Computed values

NbCoNiZn (F-43m) by DFT-r2SCAN => mean local plus induced spin moment per Co atom 1.99 Bohr magnetons
NiCoCrO4 (P41) by DFT-r2SCAN => mean local plus induced spin moment per Ni atom 1.9 Bohr magnetons, mean local plus induced spin moment per Cr atom 2.9 Bohr magnetons
spinel CuFeRh4S8 by DFT-r2SCAN => mean local plus induced spin moment per Fe atom 4.8 Bohr magnetons
Ba2CaOsO6 (Fm-3m) by DFT-r2SCAN => mean local plus induced spin moment per Os atom 1.97 Bohr magnetons
FeAgAl2 (P4/mmm) by DFT-r2SCAN (remark: With all its spins parallel, the crystal lies 92 meV per spin above this order in r2SCAN, which is far less than in the model. So its spins don't follow the model, and none of these values can be relied on) => mean local plus induced spin moment per Fe atom 1.24 Bohr magnetons
LiCu3Ru2O6 (C2/m) by DFT-r2SCAN => mean local plus induced spin moment per Ru atom 2 Bohr magnetons
Mg2FeCoGe2 (Ibam) by DFT-r2SCAN => mean local plus induced spin moment per Fe atom 2.38 Bohr magnetons, mean local plus induced spin moment per Co atom 1.41 Bohr magnetons
Ba2Fe(BO3)2 (P-1) by r2SCAN+U => mean local plus induced spin moment per Fe atom 4 Bohr magnetons
MgIrF6 (P312) by DFT-r2SCAN => mean local plus induced spin moment per Ir atom 1 Bohr magnetons
NiIn2Se4 (P1) by r2SCAN+rVV10 => mean local plus induced spin moment per Ni atom 2 Bohr magnetons
CsRbFe2I8 (C2/m) by r2SCAN+U+rVV10 => mean local plus induced spin moment per Fe atom 5 Bohr magnetons
double perovskite Ba2LuRuO6 by DFT-r2SCAN => mean local plus induced spin moment per Ru atom 2.89 Bohr magnetons
LiY2MnS5 (Cmc21) by DFT-r2SCAN => mean local plus induced spin moment per Mn atom 3.81 Bohr magnetons
MgCrV(PO4)2(OH)2 (P-1) by r2SCAN+U => mean local plus induced spin moment per Cr atom 3 Bohr magnetons, mean local plus induced spin moment per V atom 2 Bohr magnetons
Sn2VF6 (C2/c) by r2SCAN+U => mean local plus induced spin moment per V atom 3 Bohr magnetons
Zr2CoBi (P21/m) by DFT-r2SCAN => mean local plus induced spin moment per Co atom 0.74 Bohr magnetons
MnN2F2 (C2/m) by r2SCAN+rVV10 => mean local plus induced spin moment per Mn atom 5 Bohr magnetons
sidorenkite (sodium manganese carbonophosphate) by r2SCAN+U => mean local plus induced spin moment per Mn atom 5 Bohr magnetons
La2FeSi2 (C2/m) by DFT-r2SCAN => mean local plus induced spin moment per Fe atom 2.25 Bohr magnetons
Ba3CaFe2O9 (P63/mmc) by r2SCAN+U => mean local plus induced spin moment per Fe atom 3 Bohr magnetons
Ru(SO4)2 (C2/m) by r2SCAN+rVV10 => mean local plus induced spin moment per Ru atom 2 Bohr magnetons
Rb2Co2PtS4 (Fmmm) by DFT-r2SCAN => mean local plus induced spin moment per Co atom 1 Bohr magnetons
ordered Hf0.5Ti0.5 (Cmcm) by DFT-r2SCAN => mean local plus induced spin moment per Ti atom 0.17 Bohr magnetons
MgCo3MnO8 (C2) by r2SCAN+U => mean local plus induced spin moment per Mn atom 3 Bohr magnetons
C15 LaRu2 by DFT-r2SCAN (remark: With all its spins parallel, the crystal lies 0.56 meV per spin above this order in r2SCAN, which is far less than in the model. So its spins don't follow the model, and none of these values can be relied on) => mean local plus induced spin moment per Ru atom 0.56 Bohr magnetons
NbMn4Ir (F-43m) by DFT-r2SCAN => mean local plus induced spin moment per Mn atom 2.91 Bohr magnetons
LaCoB5O10 (P21/c) by r2SCAN+U => mean local plus induced spin moment per Co atom 3 Bohr magnetons
MgCo2Ge (Fm-3m) by DFT-r2SCAN (remark: With all its spins parallel, the crystal lies 49 meV per spin above this order in r2SCAN, which is far less than in the model. So its spins don't follow the model, and none of these values can be relied on) => mean local plus induced spin moment per Co atom 0.65 Bohr magnetons
cobalt pyrophosphate (Co2P2O7) (P-1) by r2SCAN+U => mean local plus induced spin moment per Co atom 3 Bohr magnetons
manganese(II) fluoride (MnF2) (P42/nmc) by r2SCAN+U => mean local plus induced spin moment per Mn atom 5 Bohr magnetons
ScVO3 (R-3) by r2SCAN+U => mean local plus induced spin moment per V atom 2 Bohr magnetons
distrontium cuprate (Sr2CuO3) (Immm) by DFT-r2SCAN => mean local plus induced spin moment per Cu atom 0.55 Bohr magnetons